Simulation summary

* adsorbate-free W(110), surface W atom (bonded to 10 W, and to C of the adsorbate; level with the adsorbate-free surface's top heavy atom; one of 2 alike) beside the adsorbed product of the step Me* → CH2* + H* (earlier: Me is adsorbed alone), coverage = 0.88/nm2: PBEsol ΔSCF on r2SCAN+rVV10 geometries (remark: its lab check passed, but had no case like this; the product may have lower forms) BE(W 4f7/2) relative to the Fermi edge with single-line experimental calibration 31.25 eV, EB(W 4f7/2) − EB(substrate W 4f7/2) -0.14 eV
* In-Ga-Zn oxide (amorphous, 2:1:3 metal atomic ratio), Zn atom (bonded to 5 O; 3.04 Å from the defect) at interstitial H (charge -1; as H on metal; nearest metals Zn at 1.7 Å, Zn at 1.7 Å, Zn at 2.6 Å, Zn at 2.7 Å and Zn at 3.0 Å): LAK on r2SCAN geometries (remark: such values missed their lab check; a learned potential made the glass; usually not the lowest form at this charge; includes a lasting rearrangement of the glass) C_Q(⁶⁷Zn) -10.8 MHz
* a-Ga2O3, Ga atom (bonded to 4 O; to 5 O without the defect; 2.95 Å from the defect) at interstitial H (charge +1; as a hydroxyl; nearest metals Ga at 2.4 Å, Ga at 2.5 Å, Ga at 2.5 Å, Ga at 2.6 Å and Ga at 3.0 Å): LAK on r2SCAN geometries (remark: such values missed their lab check; a learned potential made the glass) gallium-71 quadrupolar coupling C_Q -18.7 MHz
* bare Pd(111) substrate, ordered monolayer of the amine C6H7N (R-NH2 → RNH2*, R = phenyl), packing density 4.36 molecules/nm², 2 per supercell: rev-vdW-DF2 (remark: this kind of calculation missed its lab check; r2SCAN+rVV10's magnetism here may be an artefact; not every molecule is bonded to the surface) coating thickness t (highest atom of the surface before coating to highest atom of the monolayer, H ignored) 5.7 Å